Simulation summary

Task: estimate the r2SCAN result for orthorhombic La₂Cu₃ (Cmcm, orthorhombic).
Answer: mean net atomic charge of La from Bader analysis 1.24 e and mean net atomic charge of Cu from Bader analysis -0.83 e